DFT results

OH-terminated amorphous HfO2 (6.7 OH nm⁻²), (cyclopentadienyl)tris(dimethylamido)hafnium adsorbed on a full inhibitor layer of CF3COOH (bound by CF3COOH + OH* → C2O2F3* + H2O; 4.2 per nm²), 1.19 nm² periodic slab model
functional: rev-vdW-DF2//r2SCAN+rVV10
remark: not checked against measurements; one patch of a glass that a learned potential made
ΔE_ads for the molecularly adsorbed state (negative = stable): -0.55 eV

clean Cu(111), bis(cyclopentadienyl)ruthenium adsorbed on a full inhibitor layer of butanethiol (bound by BuSH → C4H9S* + ½ H2; 6.1 per nm²), 1.48 nm² periodic slab model
functional: r2SCAN+rVV10
remark: not checked against measurements
ΔE_ads for the molecularly adsorbed state (negative = stable): -0.38 eV

a-Si3N4 with an areal density of 4.3 per nm² for NH2 and 4.3 per nm² for NH, (cyclopentadienyl)tris(dimethylamido)hafnium adsorbed on a full inhibitor layer of benzotriazole (bound by benzotriazole + NH2* → C6H4N3* + NH3; 3.4 per nm²), 1.16 nm² periodic slab model
functional: optB88-vdW//r2SCAN+rVV10
remark: not checked against measurements; one patch of a glass that a learned potential made; the slab has a lower form
ΔE_ads for the molecularly adsorbed state (negative = stable): -1.01 eV

clean Ru(0001), tetrakis(dimethylamido)hafnium adsorbed on a full inhibitor layer of N,N-dimethylaniline (bound by PhNMe2 → C8H10N* + ½ H2; 1.9 per nm²), less one molecule per cell,, 1.57 nm² periodic slab model
functional: optB88-vdW//r2SCAN+rVV10
remark: not checked against measurements
ΔE_ads for the molecularly adsorbed state (negative = stable): -1.99 eV

clean Mo(110), triisobutylaluminium adsorbed, 1.54 nm² periodic slab model
functional: rev-vdW-DF2//r2SCAN+rVV10
remark: this method missed its lab check on desorption
ΔE_ads for the molecularly adsorbed state (negative = stable): -2.59 eV

amorphous SiO2 with 4.1 OH per nm², MoF6 adsorbed on a full inhibitor layer of acetic acid (bound by AcOH + OH* → C2H3O2* + H2O; 3.4 per nm²), less one molecule per cell,, 1.45 nm² cell
functional: rev-vdW-DF2//r2SCAN+rVV10
remark: not checked against measurements; one patch of a glass that a learned potential made; the slab has a lower form
ΔE_ads for the molecularly adsorbed state (negative = stable): -0.09 eV

OH-covered Cu2O(100) (5.6 bridging OH per nm²), a model for native Cu oxide, bis(cyclopentadienyl)ruthenium adsorbed, 1.43 nm² periodic slab model
functional: r2SCAN+rVV10
remark: not checked against measurements
ΔE_ads for the molecularly adsorbed state (negative = stable): -0.90 eV

OH-terminated amorphous TiO2 (4.1 OH nm⁻²), H2O adsorbed on a full inhibitor layer of acetylacetone (enol) (bound by Hacac + OH* → C5H7O2* + H2O; 2.0 per nm²), 1.46 nm² periodic slab model
functional: rev-vdW-DF2//r2SCAN+rVV10
remark: r2SCAN+rVV10 missed its lab check on layers' densities and losses; one patch of a glass that a learned potential made
ΔE_ads for the molecularly adsorbed state (negative = stable): -0.64 eV